Formula	Case	Functional	Remark	Energy of the transition state relative to the neutral passivated site alone and an electron at the conduction edge of Si [eV]
near-interface Si dangling bond backed by three Si, Al2O3 on Si(001)	0.9 Å into the Si from interface 1, the upper (001) face of Si against Al2O3, total charge -1, reaction: Si-H → H in one of that atom's back bonds	r2SCAN	one path at one site in one model; more than one step, with one saddle converged; the same calculation in HSE06 missed its lab check	1.89